{"compound": "Na3Ga2Bi3", "space_group": "Cmcm", "method": "r²SCAN+rVV10", "E_f [eV/atom]": -0.25}
{"compound": "Mg2ZnN2", "space_group": "P42/nmc, #137", "method": "HSE06", "E_f [eV/atom]": -0.33}